At the r2SCAN with spin–orbit coupling level, electrons as charge carriers in triclinic CaZrGeO5 [P-1] shows a Seebeck coefficient at 300 K (doping 1e+18 per cm³) of -421 μV/K, a Seebeck coefficient at 300 K (doping 1e+19 per cm³) of -229 μV/K, a Seebeck coefficient at 300 K (doping 1e+20 per cm³) of -79 μV/K and a Seebeck coefficient at 300 K (doping 1e+21 per cm³) of -20 μV/K.
According to r2SCAN+rVV10, rhombohedral Sc(IO3)3 (scandium iodate) [R-3] has a mean on site force constant (Sc) of 231 N/m, a mean on site force constant (I) of 600 N/m and a mean on site force constant (O) of 224 N/m.
According to r2SCAN with spin–orbit coupling, tetragonal Mg2HgZnSe4 [I-42m] has a undoped conductivity over relaxation time (900 K) of 0.00039 ×10¹⁸ per Ω m s.
According to DFT-r2SCAN, Y5As4P [I4/m] has a superconducting temperature at other mu star (0.10) of 0.00 K and a superconducting temperature at other mu star (0.16) of 0.00 K.
At the DFT-r2SCAN level, tetragonal NiAl2S4 [P4_122] (at 600 K) shows a cubic forces at classical thermal displacements percent of harmonic of 24, a four phonon percent of heat carrying phonons scattering of 6 and a tunnelling percent of conductivity of 10.
At the r2SCAN+U level, monoclinic SrTi3(BO3)4 [C2] (remark: without LO-TO splitting) shows a highest zone-center phonon of 1337 cm-1.
According to DFT-r2SCAN, monoclinic Sr2AgPtO6 [P2_1/c] (remark: may be too low, without LO-TO splitting) has a highest phonon frequency of 577 cm-1.
At the DFT-r2SCAN level, half-Heusler TaFeSb shows a highest polar longitudinal frequency of 360 cm-1.
According to DFT-r2SCAN, monoclinic SrCu2(TeO3)2Cl2 [P2_1] has a vibrational free energy (50 K) of 53 meV/atom, a vibrational free energy (100 K) of 50 meV/atom, a vibrational free energy (200 K) of 35 meV/atom, a vibrational free energy (298 K) of 12 meV/atom, a vibrational free energy (600 K) of -98 meV/atom and a vibrational free energy (1000 K) of -300 meV/atom.
At the r2SCAN and r2SCAN+rVV10 level, trigonal selenium (remark: signs depend on the cell's orientation) shows an electrons' part of the Pockels coefficient (r11) of -9.38 pm/V and an electrons' part of the Pockels coefficient (r41) of 0.00 pm/V.
According to DFT-r2SCAN, orthorhombic NiIr2 [Immm] has a superconducting temperature at other mu star (0.10) of 0.50 K and a superconducting temperature at other mu star (0.16) of 0.00 K.
According to r2SCAN+rVV10, orthorhombic CaSn2O3 [Pnma] (at 600 K) has a median speed (heat carriers along the worst direction) of 1.4 km/s and a median lifetime (heat carriers along the worst direction) of 30 ps.
At the HSE06 with spin–orbit coupling level, holes in Ba5Sb4 [Cmce] shows a Seebeck coefficient at 300 K (doping 1e+18 per cm³) of 469 μV/K, a Seebeck coefficient at 300 K (doping 1e+19 per cm³) of 276 μV/K, a Seebeck coefficient at 300 K (doping 1e+20 per cm³) of 112 μV/K and a Seebeck coefficient at 300 K (doping 1e+21 per cm³) of 1 μV/K.
At the DFT-r2SCAN level, double perovskite NaLa2RuO6 shows a percent change of axes for 1 percent of volume (a) of 0.28, a percent change of axes for 1 percent of volume (b) of 0.40 and a percent change of axes for 1 percent of volume (c) of 0.29.
According to HSE06 with spin–orbit coupling, electrons in TlH2PO4 [P21/c] has a Seebeck coefficient at 600 K (doping 1e+18 per cm³) of -646 μV/K, a Seebeck coefficient at 600 K (doping 1e+19 per cm³) of -448 μV/K, a Seebeck coefficient at 600 K (doping 1e+20 per cm³) of -250 μV/K and a Seebeck coefficient at 600 K (doping 1e+21 per cm³) of -76 μV/K.
According to r2SCAN with spin–orbit coupling, electrons as charge carriers in scheelite-type hafnium silicate (remark: The electrons are so heavy that they may hop rather than move in bands, which the calculation assumes) has a Seebeck coefficient at 300 K (doping 1e+18 per cm³) of -792 μV/K, a Seebeck coefficient at 300 K (doping 1e+19 per cm³) of -594 μV/K, a Seebeck coefficient at 300 K (doping 1e+20 per cm³) of -395 μV/K and a Seebeck coefficient at 300 K (doping 1e+21 per cm³) of -195 μV/K.
At the PBEsol+U level, triclinic MnCrV4O12 [P1] shows a largest longitudinal e of 0.55 C/m², a largest longitudinal d of 12.8 pC/N, a largest shear d of 19.2 pC/N, a size of hydrostatic d of 3.8 pC/N, a largest longitudinal g of 100 mV m/N and a largest thickness coupling k2 of 2.9 %.
At the DFT-r2SCAN level, monoclinic RbCuGaF6 [C2] (at 300 K) shows a lattice thermal conductivity (a) of 1.5 W/(m K), a lattice thermal conductivity (b) of 1.6 W/(m K) and a lattice thermal conductivity (c) of 0.83 W/(m K).
According to r2SCAN+U, monoclinic SrFeP2O7 [P2_1/c] (at 600 K) has a median free path (heat carriers) of 9.1 nm, a median speed (heat carriers) of 2.8 km/s and a median lifetime (heat carriers) of 3.0 ps.
According to DFT-r2SCAN, MgHfO3 [R3c] (at 600 K) has a lattice thermal conductivity within one 100 nm grain (a) of 3.7 W/(m K), a lattice thermal conductivity within one 100 nm grain (b) of 3.7 W/(m K) and a lattice thermal conductivity within one 100 nm grain (c) of 4.2 W/(m K).
According to HSE06 with spin–orbit coupling, electrons as charge carriers in hexagonal YF3 (yttrium fluoride) [P6_3/m] has a Seebeck coefficient at 600 K (doping 1e+18 per cm³) of -679 μV/K, a Seebeck coefficient at 600 K (doping 1e+19 per cm³) of -481 μV/K, a Seebeck coefficient at 600 K (doping 1e+20 per cm³) of -289 μV/K and a Seebeck coefficient at 600 K (doping 1e+21 per cm³) of -142 μV/K.
At the DFT-r2SCAN level, triclinic HfTiO4 (hafnium titanate) [P1] shows a highest phonon frequency of 819 cm-1, a highest longitudinal phonon frequency at gamma of 810 cm-1, a mean phonon frequency of 375 cm-1, a Debye temperature of the mean phonon frequency of 719 K, a widest phonon gap of 12 cm-1 and a zero point energy of 69.7 meV/atom.
At the DFT-r2SCAN level, monoclinic BaCuSi2P3 [P2_1/m] (at 300 K) shows a lattice thermal conductivity (a) of 1.8 W/(m K), a lattice thermal conductivity (b) of 2.1 W/(m K) and a lattice thermal conductivity (c) of 1.3 W/(m K).
At the DFT-r2SCAN level, orthorhombic Y2ZrS5 [Pnma] shows a static dielectric constant of 18.3.